Computed values

gaseous SiF2(OH), name: difluoro(hydroxo)silicon by ωB97M-V//ωB97X-D3(BJ) => Si 3s share of the extra electron's orbital in the relaxed anion 41 %, Si 3p share of the extra electron's orbital in the relaxed anion 33 %, F 2p share of the extra electron's orbital in the relaxed anion 13 %, share of the extra electron's orbital in the relaxed anion that lies outside the free atoms' occupied shells 5 %, root-mean-square radius of the extra electron's orbital in the relaxed anion 1.6 Å